Calculated properties

formula, case, functional, "d(Si-Si) of the new bond, product [Å]", product-state bond length of the newly formed H–Si bond [Å]
clean Si(001)-2×1 with −1.5% in-plane biaxial strain, "reaction SiH3CH3(g) → SiH2CH3* + H* (dissociative adsorption) at the two atoms of one dimer (bare Si and bare Si), 2.29 nm² surface cell", r2SCAN+rVV10, 2.34, 1.49